First-principles data

magnesium zirconate (11-20) surface [R-3, #148], film thickness 5.3 Å by HISS => EA 2.07 eV